Within hybrid DFT (HSE06), a neutral sulfur-on-silicon antisite (S_Si) in a sheet of silicon(II) sulfide (supercell of 48 atoms) (remark: doubtful) is found to have a vacuum work function of 6.07 eV.
Within HSE12, rhombohedral potassium zinc antimonide (K₄ZnSb₂) in R3̄m is found to have a computed minimum direct band gap of 1.683 eV.
A (001) slab of cubic yttrium gallium fluoride (YGaF₆) in Fm3̄m (t_film = 8.1 Å) was studied in BLYP, where its IP equals 8.59 eV.
triclinic Cd₃Hg₃S₄Se₂ in P1 was studied in DFT (r2SCAN), where its cell volume per atom equals 26.9 Å³ per atom.
monoclinic Ba₂Ir₂BGe₂ in C2/m was studied in DFT (r2SCAN), where its shortest interatomic distance equals 1.942 Å.
Within hybrid DFT (HSE06), the (010) surface of InSbTe4 in C2/m (6.5 Å film) is found to have a computed minimum direct band gap of 0.450 eV.
trigonal In₂CuAu₃Sn₃ intermetallic in P3m1 was studied in DFT (PBEsol), where its density of electronic states g(E) within roughly 0.2 eV on either side of the Fermi level equals 0.329 states/eV per atom.
Within hybrid DFT (HSE06), substitutional magnesium on the copper site (Mg_Cu) in orthorhombic distrontium copper trioxide in Immm (substituted fraction x = 1/5) (remark: doubtful: it includes the strain energy of another functional's geometry) is found to have an energy of substitution of -2.92 eV.
Within vdW-DF-cx, orthorhombic ordered In₀.₅Al₀.₅S in Pnma (remark: doubtful: it includes the strain energy of another functional's geometry) is found to have a formation energy per atom of -0.89 eV per atom.
Within SevenNet-0 (machine-learned potential), substitutional nickel on the chromium site (Ni_Cr) in tetragonal CrMnRh₄Al₂ intermetallic in P4/mmm (substituted fraction x = 1/4) is found to have an energy of substitution of 0.44 eV.
The neutral palladium vacancy (V_Pd) (site 4 of 4) in tetragonal Ta₂Pd₉Ga intermetallic in P4/mmm (24-site supercell, all Δμ = 0 relative to the elemental phases) was studied in MACE-MPA-0 (machine-learned potential), where its formation energy equals 1.78 eV.
Within DFT (r2SCAN), a (110) slab of tetragonal titanium niobium carbide (TiNbC₂) in P4/mmm (t_film = 8.8 Å) is found to have a vacuum work function of 3.83 eV.
A neutral Si vacancy (site 7 of 7) in Si7C5 in Pm (24-atom cell, C-rich) was studied in hybrid DFT (HSE06) (remark: doubtful: it includes the strain energy of another functional's geometry), where its formation energy equals 1.66 eV.
orthorhombic LaY₃PtCu₃ intermetallic in Pmm2 was studied in MACE-MPA-0 (machine-learned potential), where its cell volume per atom equals 22.9 Å³ per atom.
LaPt4 in I4/mmm was studied in DFT (LDA), where its density of electronic states g(E) within roughly 0.4 eV on either side of the Fermi level equals 1.037 states/eV per atom.
trigonal barium metatantalate in P3̄1m was studied in hybrid DFT (HSE06), where its computed bandgap energy equals 5.96 eV. Measurements on BaTa2O6 (orthorhombic) find a band gap of 4.1 eV.